formula, symmetry, theory, formation energy [eV per atom]
WPt2, I4/mmm, r2SCAN meta-GGA, -0.21